Computed values

V₃In₁₂AgO₂₈ (space group P1)
functional: r2SCAN meta-GGA
density: 6.63 g/cm^3
energy relative to competing phases: 104 meV per atom
cohesive energy Ec: 4.63 eV atom⁻¹

antiperovskite GaCr₃N
functional: DFT (PBEsol)
density: 7.40 g/cm^3
energy relative to competing phases: 14 meV per atom
DOS at the Fermi level: 1.02 per eV per atom